DFT results

Sc6SeS5 in C2/m, (010) surface, 16.5 Å film by DFT-HSE06 (remark: doubtful: it includes the strain energy of another functional's geometry) => surface energy 1.01 J/m2
rhombohedral InAl4P4As in R3m, (11-20) face, 4.0 Å slab by DFT-PBEsol => ionization potential 5.85 eV